formula	system	functional	remark	result
reaction SiHCl3* → SiHCl2* + Cl* on Si-terminated ZrSi2(021) (axes c < a < b)	-	rev-vdW-DF2	the saddle is mainly another motion than the bond's breaking	Si-Cl bond length in the transition state (breaking bond) 2.09 Å; rigid-slab imaginary frequency at the first-order saddle point, given as a positive number 84 1/cm; net adsorbate charge at the transition state from Bader analysis -0.23 e; ZPE correction to the forward barrier -0.02 eV
oxidative reaction of H2SO5 with the Si–H bond of the silicon model cluster Si(SiH3)2(OH)–H in aqueous medium	3 further explicit waters, etchant at 1 mol/L, its parts already together, multistep oxidation	ωB97M-V/C-PCM//B3LYP-D4	this method missed its lab check; the change with temperature is unreliable	log10 of the pseudo-first-order Eyring rate constant per bond in s⁻¹ at 80 °C and 1 mol/L preassociated etchant -6.3; log10 of the pseudo-first-order Eyring rate constant per bond in s⁻¹ at 130 °C and 1 mol/L preassociated etchant -5.0
bare Cu(111)	C atom (bonded to 2 H, C and In) of intact adsorbed (3-dimethylaminopropyl)dimethylindium, coverage 1.14 per nm²	RPBE ΔSCF on r2SCAN+rVV10 geometries	not checked against measurements; partly dissociated, with a bond stretched by over 18%; at best metastable, as a reacted form is lower	core-level C 1s binding-energy shift (relative to C bonded to 2 H, C and In in gaseous InMe2(dmp), after adding the adsorbate-free surface's work function) -1.15 eV
amorphous indium gallium oxide with an atomic In:Ga ratio of 1:1	hydroxyl's O at an O vacancy holding two H (charge +2)	LAK ΔSCF on r2SCAN geometries	a learned potential made the glass; some sites aren't minima in HSE06	intersite spread in the chemical shift of the O 1s photoelectron binding energy (1σ, 8 sites) 0.20 eV